First-principles data

HSEsol gives Li2PbO3(010) surface (space group C2/c) (9.3 Å film) an electron affinity of 3.70 eV. HSE06 predicts that Ir-site Ni (site 1 of 2) in Y2Ir4RhB4 (space group Fmmm) (1 in 12) has a substitution energy of 1.33 eV. rVV10 predicts that a nanosheet of TaPt2SSe5 (space group Cm) (2 layers) has a cleavage energy of 0.46 J/m². MGGAC predicts that ZrTiPdIn(110) surface (space group P4mm) (8.5 Å film) has a density of states within about 0.2 eV of the Fermi level of 1.034 states/eV per atom.